Computed values

With PET-OMAD-S (machine-learned potential), we obtain for Zr4Ru3Rh [Amm2] (remark: doubtful: the cell is unstable against strain in DFT) a bulk elastic modulus of 174 GPa.
With r²SCAN, we obtain for the neutral thallium vacancy (site 2 of 2) in CsRbTl2I4 [P2/m] (cell size N_atoms = 32) a mean outward displacement of first-shell atoms from the defect site of 0.077 angstrom and a maximum displacement of a host atom from its unrelaxed position of 0.146 angstrom.
Calculations on Pt substituting for In (site 2 of 2) in gamma-InSe [R3m] (1 in 14) with rVV10 yield a net spin magnetic moment per cell of 1 Bohr magnetons and a maximum atom-resolved spin moment of 0.352 Bohr magnetons.
Calculations on the neutral phosphorus vacancy (site 1 of 2) in Ga4P3Sb [I-42m] (cell size N_atoms = 32) with HSE06 (remark: doubtful: a missing or small moment may come from starting with too little spin, or none) yield a calculated largest E_g near the Fermi energy of 0.362 eV, a calculated energy gap between occupied and unoccupied states of 0.000 eV, a net spin magnetic moment per cell of 0.000 Bohr magnetons and a maximum atom-resolved spin moment of 0.000 Bohr magnetons.
Calculations on the LaAuAl (1 0 0) surface [Imm2] (film 9.2 angstroms in thickness) with PET-MAD-S 1.6 (machine-learned potential) yield a γ_surf of 1.29 J/m².
With r²SCAN, we obtain for the neutral gold vacancy (site 1 of 3) in Ca2Au4AgAl3 [P-4m2] (supercell size: 30 atoms, reference: pure elements) an E_f of 1.25 eV.
With PBEsol, we obtain for a cobalt atom occupying a gallium lattice site (4-fold site) in Ga4VO8 [C2/m] (1 out of 8) an energy of substitution of 2.89 eV.
With OFR2, we obtain for a sulfur atom occupying an oxygen lattice site (next to 2 As and 1 Ru) in RuAsO4 [I41md] (1 out of 16) a mean density of states in a window of roughly ±0.4 eV centred on E_F of 0.387 states/eV per atom.
Calculations on the Co2Al3 (10-11) surface [R-3m] (film 9.4 angstroms in thickness) with HSE06 (remark: doubtful: it includes the strain energy of another functional's geometry) yield a γ_surf of 1.38 J/m².
With r²SCAN, we obtain for a neutral tellurium-on-bismuth antisite in LiGeBiTe3 [P3m1] (cell size N_atoms = 24) a mean outward displacement of first-shell atoms from the defect site of 0.010 angstrom and a maximum displacement of a host atom from its unrelaxed position of 0.162 angstrom.
Calculations on RbCuMnTe2 [F222] with HSE06 yield a maximum atom-resolved spin moment of 4.448 Bohr magnetons.
With PBEsol, we obtain for an aluminum atom occupying a platinum lattice site in Hf4PtPd [P4/mmm] (1 out of 4) a mean density of states in a window of roughly ±0.4 eV centred on E_F of 0.640 states/eV per atom.
With PET-OMAD-S (machine-learned potential), we obtain for Ag6Cd2HgSn3S6Se6 [P1] a ΔE_f of -0.26 eV/atom.
Calculations on the neutral oxygen vacancy (site 5 of 6) in a sheet of HBiSe2O6 (cell size N_atoms = 30) with PBEsol (remark: doubtful) yield an ionization potential of 5.04 eV.
Calculations on a nickel atom occupying an aluminum lattice site in YPd2Al3 [P6/mmm] (1 out of 18) with PBEsol yield a mean density of states in a window of roughly ±0.4 eV centred on E_F of 0.464 states/eV per atom.
With HSE06, we obtain for the CoAg (10-10) surface [P-3m1] (film 9.3 angstroms in thickness) (remark: doubtful: it includes the strain energy of another functional's geometry) a γ_surf of 1.00 J/m².
Calculations on the (10-10) surface of Mg3Ir2CuIn3 [P-62m] (19.8 Å film) with r2SCAN+D3(BJ)-ATM (remark: doubtful) yield a mean density of states in a window of roughly ±0.2 eV centred on E_F of 0.382 states/eV per atom.
With HSE06, we obtain for a thallium atom occupying an indium lattice site in MgInF5 [C2/c] (1 out of 4) a calculated largest E_g near the Fermi energy of 6.103 eV and a calculated energy gap between occupied and unoccupied states of 6.103 eV.
Calculations on a neutral yttrium-on-gold antisite in YRhAu2 [I4/mmm] (cell size N_atoms = 36) with PBEsol yield a mean density of states in a window of roughly ±0.4 eV centred on E_F of 0.338 states/eV per atom.
Calculations on the (11-20) surface of NaLi2LaP2 [P-3m1] (8.6 Å film) with PBEsol yield an ionization potential of 3.71 eV.
With HSE06, we obtain for Fe3Pt6MnNi2 [C2/m] (remark: not the ground state) a ΔE_f of -0.54 eV/atom.
Calculations on RuCo3Ni3 [R3m] with SevenNet-0 (machine-learned potential) yield a lowest optical-branch frequency at the BZ center (negative for an imaginary mode) of 53.16 cm^-1.
With PBEsol, we obtain for Li2V2Os2SnPb [P-4m2] an atomic volume of 14.9 Å³ per atom.
Calculations on La3CrO [Pm-3m] with r²SCAN yield a bulk elastic modulus of 60 GPa.